Computed values

| Compound | Case | Theory | Remark | Result |
|---|---|---|---|---|
| W (110), bare | dimethylbis(methylcyclopentadienyl)hafnium adsorbed on a full inhibitor layer of aniline (bound by aniline → C6H6N* + ½ H2; 2.7 per nm²), 1.48 nm² cell, gas at 10 Pa | transition-state theory on rev-vdW-DF2//r2SCAN+rVV10 | not checked against measurements; with estimated vibrations | log₁₀ of the equilibrium fractional surface coverage of the undissociated molecule at 250 °C, reactions excluded -8.1 |
| amorphous HfO₂ with 6.7 OH per 100 Å² of surface | tetrakis(dimethylamido)hafnium adsorbed on a full inhibitor layer of benzotriazole (bound by benzotriazole + OH* → C6H4N3* + H2O; 4.2 per nm²), less one molecule per cell,, 1.19 nm² cell, gas at 10 Pa | transition-state theory on ωB97M-V//r2SCAN+rVV10 | not checked against measurements; one patch of a glass that a learned potential made; with estimated vibrations | log₁₀ of the equilibrium fractional surface coverage of the undissociated molecule at 250 °C, reactions excluded -7.4 |
| bare TiN(100) | MoCl5 adsorbed on a full inhibitor layer of p-toluidine (bound by toluidine → C7H8N* + ½ H2; 5.6 per nm²), less one molecule per cell,, 1.78 nm² cell, gas at 10 Pa | transition-state theory on optB88-vdW//r2SCAN+rVV10 | not checked against measurements; each molecule is taken to wait as the bound ion; the adsorbed precursor is ionized, so this holds only at about one per cell; with estimated vibrations | log₁₀ of the equilibrium fractional surface coverage of the undissociated molecule at 400 °C, reactions excluded -3.7 |
| Ru (0001), bare | H2 adsorbed on a full inhibitor layer of CF3COOH (bound by CF3COOH → C2O2F3* + ½ H2; 6.3 per nm²), 1.57 nm² cell, gas at 10 Pa | transition-state theory on r2SCAN+rVV10 | this method missed its lab check on layers' densities and losses | log₁₀ of the equilibrium fractional surface coverage of the undissociated molecule at 250 °C, reactions excluded -4.9 |
| disordered RuO2 layer on Ru(0001), with 3.8 OH per nm² (a model of ruthenium's native oxide) | 3-hexyne adsorbed, 1.57 nm² cell, gas at 10 Pa | transition-state theory on optB88-vdW//r2SCAN+rVV10 | not checked against measurements; its electronic state is in doubt; one patch of a glass that a learned potential made | log₁₀ of the equilibrium fractional surface coverage of the undissociated molecule at 250 °C, reactions excluded -3.5 |
| Cu (111), bare | trihydrido(trimethylamine)aluminium adsorbed on a full inhibitor layer of butanethiol (bound by BuSH → C4H9S* + ½ H2; 6.1 per nm²), 1.48 nm² cell, gas at 10 Pa | transition-state theory on r2SCAN+rVV10 | not checked against measurements; with estimated vibrations | log₁₀ of the equilibrium fractional surface coverage of the undissociated molecule at 250 °C, reactions excluded -10.7 |
| bare Mo(110) | H2 adsorbed on a full inhibitor layer of trimethoxy(propyl)silane (bound by Si(nPr)(OMe)3 → SiC5H13O2* + CH2O* + ½ H2; 2.0 per nm²), 1.54 nm² cell, gas at 10 Pa | transition-state theory on r2SCAN+rVV10 | this method missed its lab check on layers' densities and losses | log₁₀ of the equilibrium fractional surface coverage of the undissociated molecule at 250 °C, reactions excluded -6.5 |
| amorphous SiO₂ with 4.1 OH per 100 Å² of surface | MoCl5 adsorbed on a full inhibitor layer of (dimethylamino)dimethyl(3,3,3-trifluoropropyl)silane (bound by SiMe2(C2H4CF3)(NMe2) + H* → SiC5H10F3* + C2H7N; 2.1 per nm²), less one molecule per cell,, 1.45 nm² cell, gas at 10 Pa | transition-state theory on r2SCAN+rVV10 | not checked against measurements; one patch of a glass that a learned potential made; the slab has a lower form; with estimated vibrations | log₁₀ of the equilibrium fractional surface coverage of the undissociated molecule at 400 °C, reactions excluded -7.1 |